Simulation summary

compound, symmetry, system, method, remark, result
copper (Cu), "Fm3̄m, #225", "(100) cleavage with In replacing Cu atoms at the fracture plane, indium sheet concentration 3.92/nm², equivalent to 1 in every 4 primitive planar cells, neutral supercell, split at an interlayer distance of 1.79 Å", PBEsol on rescaled r2SCAN geometries, not checked against measurements, relaxed work of separation W_sep (both surfaces combined) 2.88 J/m2
Fe atom inserted into amorphous InGaZnO₄, -, "charge state +3, averaged over cells", HSE06 on r2SCAN geometries, not checked against measurements; a learned potential made the glass, ΔE‡ for 10 Å migration from the lowest-energy site 2.64 eV
amorphous ZrSiO₄ network, -, "one N2 molecule, at one cell's bottleneck, in a ring of 5 Zr, 4 Si and 9 O atoms, centred 1.87 Å from the nearest atom of the undisturbed glass, closest contact N to O 2.45 Å", r2SCAN+rVV10, not checked against measurements; a learned potential made the glass; bonds of the glass change, "ETS − E_gas for permeation (TS: highest point of the easiest path through the glass, gas: free-gas reference state) 1.29 eV; migration barrier from the lowest-energy site to the highest saddle point on the most favorable path through the glass 1.07 eV; zero-point energy correction to the permeation barrier 0.05 eV"
baddeleyite-type hafnium oxide, -, "Ag interstitial defect, charge +2, spin 1/2, about Ci symmetry, nucleus: O with 3 Hf at 2.03 to 2.14 Å, 4.74 Å from the atom with the most spin, mean of 2 alike", PBEsol on HSE06 geometries, -, isotropic part of the ¹⁷O hyperfine tensor -2.08 MHz; anisotropic part b of the ¹⁷O hyperfine interaction (A∥ = a_iso + 2b) -1.84 MHz; ¹⁷O NQCC 0.51 MHz; net unpaired spin inside the atomic Voronoi polyhedron 0.012 electrons
reaction MoH2Cp2* → MoH2(cyclo[CCHCHCHCH])(Cp)* + H* on Si-terminated tetragonal MoSi2(112) precovered with 4.8 CH3 per nm², -, surface cell area 1.65 nm², RPBE//rev-vdW-DF2, it binds differently on the clean surface, "TS energy shift, covered minus clean surface, gas-referenced 2.10 eV"
bare amorphous InGaZnO4, -, "recoil ejection of O from the surface, kick along the outward normal to the O atom, which has 2 O-Ga bonds to the surface and lies 0.38 Å below the highest atom, 1.16 nm² cell at 0 K, one trajectory after a recoil of 7.416 eV", r2SCAN molecular dynamics, a learned potential made the glass, upward displacement of the O atom at 5.94 fs 0.53 Å; upward displacement of the O atom at 13.4 fs 1.06 Å; upward displacement of the O atom at 23.64 fs 1.58 Å; upward displacement of the O atom at 33.7 fs 2.00 Å; upward displacement of the O atom at 49.91 fs 2.58 Å; upward displacement of the O atom at 65.3 fs 3.06 Å
adsorbate-free W(110), -, "reaction ZnEt* → Zn* + Et* (further dissociation; following ZnEt2 → ZnEt* + Et*; the grafted Zn is bonded to three W of the surface), 1.13 nm² surface cell", transition-state theory on RPBE//r2SCAN+rVV10, not checked against measurements; the saddle may be that of another motion, "log₁₀ of the first-order rate constant for barrier crossing at 100 °C, in s⁻¹ 2.7; log₁₀ of the first-order rate constant for barrier crossing at 200 °C, in s⁻¹ 4.6; log₁₀ of the first-order rate constant for barrier crossing at 300 °C, in s⁻¹ 5.9; log₁₀ of the first-order rate constant for barrier crossing at 400 °C, in s⁻¹ 6.8"
N on O's site with added H near the interface of amorphous SiO2 on β-Ga2O3(-201), -, 3.1 Å from interface 1 on the β-Ga₂O₃ side, r2SCAN, one site in one model; the passivant doesn't stay bonded at the defect; not checked against measurements, "binding energy with respect to atomic H (positive = exothermic binding), q = +1 → +1 4.29 eV; binding energy (positive if bound) relative to a free H atom (Fermi level at the VBM of β-Ga2O3) 4.39 eV"